Na2PdH6 (Fm-3m), (111) surface, 12.5 Å film by WC => computed band gap 3.13 eV